[DFT-r2SCAN] HfNbTi2O8 [Pmmm], +2% biaxial strain in (001), no Poisson relaxation: density of states within about 0.4 eV of the Fermi energy = 0.433 states/eV per atom, ΔE vs. the undeformed cell = 16.19 meV atom⁻¹, average in-plane normal stress (+ tensile, − compressive) = 11.36 GPa
[DFT-PBEsol] Ta7Fe6 [R-3m]: density of states within about 0.4 eV of the Fermi energy = 1.072 states/eV per atom, spin polarisation near the Fermi level = -12.07 %, largest local magnetic moment (spin contribution) = 1.191 Bohr magnetons
[DFT (LDA)] Ti3CN2 [Cmmm]: density of states within about 0.4 eV of the Fermi energy = 0.352 states/eV per atom
[DFT-PBEsol] LuCr4Al8 [I4/mmm], pressurized to 4 GPa: density of states within about 0.4 eV of the Fermi energy = 0.737 states/eV per atom